Computed values

We ran r2SCAN on Y8AsP3S4 [R-3m] and found that its spectral width of the indefinite-permittivity range is 0.00 eV and its average interband ε₂ between 800 and 2500 nm is 2.0.